Simulation summary

formula; space group; method; remark; enthalpy of mixing ΔH_mix from the I-42m end members Hf3ZrO8 and Ti3ZrO8 [meV per atom]
tetragonal HfTi2ZrO8; I-4; PBEsol; doubtful: the cell and its end members may not have kept one structure; -52.58